According to hybrid DFT (HSE06), Zn incorporated on the Al sublattice adjacent to an O vacancy in alpha-Al2O3 (in its lowest form at each charge) (remark: the supercell may bias an open shell's anisotropy; not checked against measurements) has a (+1/0) charge transition level above the VBM at -1.5% hydrostatic volume change of 3.730 eV, a (+1/0) charge transition level above the VBM at +1.5% hydrostatic volume change of 3.847 eV, a CTL (+1/0) referenced to the valence band edge, -2% in-plane biaxial strain on (001) of 3.604 eV, a CTL (+1/0) referenced to the valence band edge, +2% in-plane biaxial strain on (001) of 3.773 eV, a defect level E(+1/0) − Ev in the most stable orientation, uniaxially stressed along [100] to -1% strain of 3.762 eV and a defect level E(+1/0) − Ev in the most stable orientation, uniaxially stressed along [100] to +1% strain of 3.782 eV.
At the hybrid DFT (HSE06) level, Ca incorporated on the Ga sublattice adjacent to F incorporated on the N sublattice in hexagonal GaN (in its lowest form at each charge) (remark: not checked against measurements) shows a (+1/-1) charge transition level above the VBM at -1.5% hydrostatic volume change of 3.137 eV, a CTL (+1/-1) referenced to the valence band edge, -2% in-plane biaxial strain on (001) of 2.930 eV, a defect level E(+1/-1) − Ev in the most stable orientation, uniaxially stressed along [100] to -1% strain of 3.046 eV and a defect level E(+1/-1) − Ev in the most stable orientation, uniaxially stressed along [100] to +1% strain of 3.108 eV.
At the hybrid DFT (HSE06) level, F incorporated on the O sublattice adjacent to antisite Si on the Hf sublattice in HfSiO4 [I41/amd, No. 141] (in its lowest form at each charge) (remark: the supercell may bias an open shell's anisotropy; not checked against measurements) shows a (0/-1) charge transition level above the VBM at -1.5% hydrostatic volume change of 5.224 eV, a (0/-1) charge transition level above the VBM at +1.5% hydrostatic volume change of 4.943 eV, a CTL (0/-1) referenced to the valence band edge, +2% in-plane biaxial strain on (001) of 4.964 eV, a defect level E(0/-1) − Ev in the most stable orientation, uniaxially stressed along [100] to -1% strain of 5.185 eV and a defect level E(0/-1) − Ev in the most stable orientation, uniaxially stressed along [100] to +1% strain of 5.050 eV.
According to hybrid DFT (HSE06), vanadium (V, which isn't a vacancy) on Si's site next to interstitial H in 4H-SiC [P63mc] (in its lowest form at each charge) (remark: not checked against measurements) has a (+1/0) charge transition level above the VBM at -1.5% hydrostatic volume change of 1.277 eV, a (+1/0) charge transition level above the VBM at +1.5% hydrostatic volume change of 1.245 eV, a CTL (+1/0) referenced to the valence band edge, -2% in-plane biaxial strain on (001) of 1.205 eV, a CTL (+1/0) referenced to the valence band edge, +2% in-plane biaxial strain on (001) of 1.104 eV, a defect level E(+1/0) − Ev in the most stable orientation, uniaxially stressed along [100] to -1% strain of 1.202 eV and a defect level E(+1/0) − Ev in the most stable orientation, uniaxially stressed along [100] to +1% strain of 1.211 eV.
At the hybrid DFT (HSE06) level, Sr incorporated on the Zr sublattice adjacent to Ti incorporated on the Zr sublattice in monoclinic ZrO2 [P21/c, No. 14] (in its lowest form at each charge) (remark: the pair may not be bound; the supercell may bias an open shell's anisotropy; not checked against measurements) shows a (-2/-3) charge transition level above the VBM at -1.5% hydrostatic volume change of 4.466 eV, a (-2/-3) charge transition level above the VBM at +1.5% hydrostatic volume change of 4.348 eV, a CTL (-2/-3) referenced to the valence band edge, -2% in-plane biaxial strain on (001) of 4.687 eV, a CTL (-2/-3) referenced to the valence band edge, +2% in-plane biaxial strain on (001) of 4.183 eV, a defect level E(-2/-3) − Ev, uniaxially stressed along [100] to -1% strain of 4.460 eV and a defect level E(-2/-3) − Ev, uniaxially stressed along [100] to +1% strain of 4.344 eV.
At the hybrid DFT (HSE06) level, S incorporated on the N sublattice adjacent to S incorporated on the N sublattice in 2H-AlN (in its lowest form at each charge) (remark: the pair may not be bound; its two charges lie on unlike sites or axes; not checked against measurements) shows a (+1/0) charge transition level above the VBM at -1.5% hydrostatic volume change of 5.056 eV, a (+1/0) charge transition level above the VBM at +1.5% hydrostatic volume change of 4.992 eV, a CTL (+1/0) referenced to the valence band edge, -2% in-plane biaxial strain on (001) of 5.122 eV, a CTL (+1/0) referenced to the valence band edge, +2% in-plane biaxial strain on (001) of 4.851 eV, a defect level E(+1/0) − Ev in the most stable orientation, uniaxially stressed along [100] to -1% strain of 5.024 eV and a defect level E(+1/0) − Ev in the most stable orientation, uniaxially stressed along [100] to +1% strain of 4.960 eV.
At the hybrid DFT (HSE06) level, C on O's site next to Ge on Ga's site in β-Ga2O3 [C2/m] (in its lowest form at each charge) (remark: the supercell may bias an open shell's anisotropy; not checked against measurements) shows a (+1/0) charge transition level above the VBM at -1.5% hydrostatic volume change of 3.073 eV, a (+1/0) charge transition level above the VBM at +1.5% hydrostatic volume change of 3.087 eV, a CTL (+1/0) referenced to the valence band edge, -2% in-plane biaxial strain on (001) of 2.835 eV, a CTL (+1/0) referenced to the valence band edge, +2% in-plane biaxial strain on (001) of 3.198 eV, a defect level E(+1/0) − Ev, uniaxially stressed along [100] to -1% strain of 3.002 eV and a defect level E(+1/0) − Ev, uniaxially stressed along [100] to +1% strain of 3.154 eV.
At the hybrid DFT (HSE06) level, substitutional S adjacent to a C self-interstitial in cubic diamond (C) (in its lowest form at each charge) shows a (+2/+1) charge transition level above the VBM at -1.5% hydrostatic volume change of 0.488 eV, a (+2/+1) charge transition level above the VBM at +1.5% hydrostatic volume change of 0.483 eV, an ε(+2/+1) − E_VBM at -2% (001) biaxial strain, lowest-energy orientation of 0.240 eV, an ε(+2/+1) − E_VBM at +2% (001) biaxial strain, lowest-energy orientation of 0.244 eV, a defect level E(+2/+1) − Ev in the most stable orientation, uniaxially stressed along [110] to -1% strain of 0.382 eV and a defect level E(+2/+1) − Ev in the most stable orientation, uniaxially stressed along [110] to +1% strain of 0.455 eV.
According to hybrid DFT (HSE06), La on Ca's site next to La on Ca's site in CaF2 [Fm-3m] (in its lowest form at each charge) (remark: the pair may not be bound; the supercell may bias an open shell's anisotropy; not checked against measurements) has a (+2/+1) charge transition level above the VBM at -1.5% hydrostatic volume change of 7.638 eV, a (+2/+1) charge transition level above the VBM at +1.5% hydrostatic volume change of 7.670 eV, an ε(+2/+1) − E_VBM at -2% (001) biaxial strain, lowest-energy orientation of 7.497 eV, an ε(+2/+1) − E_VBM at +2% (001) biaxial strain, lowest-energy orientation of 7.551 eV, a defect level E(+2/+1) − Ev in the most stable orientation, uniaxially stressed along [110] to -1% strain of 7.621 eV and a defect level E(+2/+1) − Ev in the most stable orientation, uniaxially stressed along [110] to +1% strain of 7.638 eV.
According to hybrid DFT (HSE06), As incorporated on the Si sublattice adjacent to S incorporated on the O sublattice in quartz (SiO2) [P3221, No. 154] (in its lowest form at each charge) (remark: the supercell may bias an open shell's anisotropy; not checked against measurements) has a (+1/0) charge transition level above the VBM at -1.5% hydrostatic volume change of 4.243 eV, a (+1/0) charge transition level above the VBM at +1.5% hydrostatic volume change of 4.132 eV, a CTL (+1/0) referenced to the valence band edge, -2% in-plane biaxial strain on (001) of 4.286 eV, a CTL (+1/0) referenced to the valence band edge, +2% in-plane biaxial strain on (001) of 4.067 eV, a defect level E(+1/0) − Ev in the most stable orientation, uniaxially stressed along [100] to -1% strain of 4.232 eV and a defect level E(+1/0) − Ev in the most stable orientation, uniaxially stressed along [100] to +1% strain of 4.166 eV.
At the hybrid DFT (HSE06) level, In on Hf's site next to interstitial Cu in monoclinic HfO2 [P21/c] (in its lowest form at each charge) (remark: the supercell may bias an open shell's anisotropy; not checked against measurements) shows a (+2/+1) charge transition level above the VBM at -1.5% hydrostatic volume change of 0.849 eV, a (+2/+1) charge transition level above the VBM at +1.5% hydrostatic volume change of 0.870 eV, a CTL (+2/+1) referenced to the valence band edge, -2% in-plane biaxial strain on (001) of 0.883 eV, a CTL (+2/+1) referenced to the valence band edge, +2% in-plane biaxial strain on (001) of 0.884 eV, a defect level E(+2/+1) − Ev, uniaxially stressed along [100] to -1% strain of 0.857 eV and a defect level E(+2/+1) − Ev, uniaxially stressed along [100] to +1% strain of 0.849 eV.
According to hybrid DFT (HSE06), Ti incorporated on the Mg sublattice adjacent to an O vacancy in magnesium oxide MgO [Fm-3m, No. 225] (in its lowest form at each charge) (remark: the supercell may bias an open shell's anisotropy; not checked against measurements) has a (0/-1) charge transition level above the VBM at -1.5% hydrostatic volume change of 6.343 eV, a (0/-1) charge transition level above the VBM at +1.5% hydrostatic volume change of 6.223 eV, an ε(0/-1) − E_VBM at -2% (001) biaxial strain, lowest-energy orientation of 6.293 eV, an ε(0/-1) − E_VBM at +2% (001) biaxial strain, lowest-energy orientation of 6.054 eV, a defect level E(0/-1) − Ev in the most stable orientation, uniaxially stressed along [110] to -1% strain of 6.266 eV and a defect level E(0/-1) − Ev in the most stable orientation, uniaxially stressed along [110] to +1% strain of 6.189 eV.